HISS gives the (010) surface of AuSnSbTe3 (P21/m) (8.6 Å film) (remark: doubtful: it includes the strain energy of another functional's geometry) an E_surf of 0.11 J m⁻².
r²SCAN gives the (001) facet of CaNi4Si6 (I-42m) (12.6 Å thick layer) an E_surf of 1.17 J m⁻².
GAM gives the (10-10) surface of MgHfN2 (R-3m) (3.7 Å film) (remark: doubtful: it includes the strain energy of another functional's geometry) an E_surf of 1.70 J m⁻².
r²SCAN gives the (100) facet of SrCo2Ga5 (Immm) (5.9 Å thick layer) an E_surf of 1.22 J m⁻².
PBEsol gives the (010) facet of Sc2VC2 (C2/c) (19.3 Å thick layer) an E_surf of 2.22 J m⁻².
r²SCAN predicts that the (110) surface of Ag4SnSb (P4/mmm) (10.5 Å film) has an E_surf of 0.38 J m⁻².
PBEsol gives the (11-20) surface of Ti2TaMo3 (P3m1) (6.8 Å film) an E_surf of 2.62 J m⁻².
r²SCAN gives the (11-20) surface of AlGeP (P3m1) (3.9 Å film) an E_surf of 0.85 J m⁻².